DFT results

Task: estimate the r2SCAN result for WAs2 (No. 12) (+0.8% biaxial strain in the (001) plane).
Answer: cell volume per atom 17.2 A^3/atom

Q: What does PET-MAD-S 1.6 (machine-learned potential) give for Ta7Co6 μ phase (+3% uniaxial strain along [0001])?
A: The cell volume per atom is 14.3 A^3/atom.